First-principles data

r2SCAN+rVV10 run on clean Si(001)-(2×1), reaction AsH3(g) → AsH2* + H* (dissociative adsorption) at the two atoms of one dimer (bare Ge and bare Ge), 2.36 nm² cell (remark: the adsorbed state is at another site) finished: zero-point correction to Ea from the adsorbed state = -0.09 eV, ZPE shift of the initial-state adsorption energy (before reaction) = 0.07 eV
r2SCAN+rVV10 run on a-SiO2 with 4.1 OH/nm², reaction O-H* + (O)2AlEt* → (O)3Al* + C2H6 (later ligand exchange; following O-H* + AlEt3 → O-AlEt2* + C2H6 and then O-H* + O-AlEt2* → (O)2AlEt* + C2H6; the grafted Al is bonded to two O of the surface), 1.45 nm² cell (remark: one patch of a glass that a learned potential made) finished: zero-point energy difference between transition state and initial state = -0.10 eV